Crystal, Space group, Method, Softest optical mode frequency at q = 0 (negative if unstable) [cm⁻¹]
Ba2GaSe, Cmcm, PET-OMAD-S (machine-learned potential), 23.59
strontium gold tin sulfide (SrAu2SnS4), I222, SevenNet-l3i5 (machine-learned potential), 18.95
iron cobalt gallium silicide (FeCoGaSi), F-43m, GGA-PBEsol, 233.7
Sb6S3Se2Te4, Cm, PET-OMAD-S+D3(BJ) (machine-learned potential), 45.39
MgCa2PAs, Cmc2_1, PET-MAD-S 1.6+D3(BJ) (machine-learned potential), 101.4
Ba2Pt6GeAs, R-3m, PET-MAD-S 1.6 (machine-learned potential), 44.72
Ba3Al2Ge2, Immm, GGA-PBEsol, 50.16
Cu2CdGeSTe3, Cm, GGA-PBEsol, 44.21
Y2GeCl2, P-3m1, rVV10, 97.47
intermetallic CaZnIn, P-62m, MACE-MPA-0 (machine-learned potential), 53.15
Sn2ZnO3, Pmn21, rVV10, 22.05
intermetallic TaCo8, I4/mmm, GGA-PBEsol, 129.6
intermetallic CuInSn, P4/nmm, MACE-MPA-0 (machine-learned potential), 52.67
intermetallic Ca5Au4In, P4/mmm, GGA-PBEsol, 34.77
intermetallic Pd4CuIn, C2/m, GGA-PBEsol, 103.7
scandium telluride (Sc2Te), C2/m, PET-MAD-S 1.6 (machine-learned potential), 49.41